Simulation summary

Calculations on a Sn substitutional on Ga in ordered Ga0.5Al0.5 (R-3m, #166) (1 out of 16) with GGA-PBEsol yield a unit-cell parameter a of 2.901 Å, a c lattice constant of 14.16 Å, an avg. dopant–NN distance (12 neighbors) of 2.969 Å and a volume change per atom of 1.941 %.